Computed values

- tetragonal Sc₂Ba₂O₅ (space group P4/mmm), Sr substituting for Sc, 1 out of 8: r2SCAN meta-GGA lattice parameter along the a axis 4.191 Å, lattice parameter c 8.442 Å, average distance from the impurity site to the 5 nearest atoms 2.393 Å, relative change in mean atomic volume 4.529 %
- orthorhombic PtYSi (space group Pnma), neutral Pt vacancy, vs. pure elements, 24 atoms/cell: r2SCAN meta-GGA defect formation enthalpy ΔHf 3.2 eV
- orthorhombic MgB₄ (space group Pnma), (001) slab, 7.4-Å-thick slab: HSE06 hybrid DFT computed band gap 0.3 eV
- trigonal AlCr₈Zr₃ (space group P3m1), Hf substituting for Zr (next to 12 Cr and 4 Zr), 1 out of 9: r²SCAN-L substitution energy -0.2 eV
- tetragonal Ag₂RuSc₃ (space group P4/mmm), neutral Sc vacancy (14-fold site), vs. pure elements, 24 atoms/cell: WC (remark: doubtful: it includes the strain energy of another functional's geometry) defect formation enthalpy ΔHf 2.2 eV
- Nb2MoWO10 (space group P-4m2): MS0 volume per atom 14 Å³ per atom
- monoclinic Sc₈C₂TeSeS₂ (space group C2/m): r2SCAN meta-GGA electronic density of states near the Fermi level (within about 0.4 eV) 0.577 states/eV per atom, ΔE_mix vs. Imma Sc₄CSeS and Imma Sc₄CTeS -0.932 meV atom⁻¹
- Sb4Te2S (space group R-3m), neutral S vacancy, 28-atom cell, from the pure elements: HSE06+D3(BJ) (remark: doubtful: it includes the strain energy of another functional's geometry) defect formation enthalpy ΔHf 2.3 eV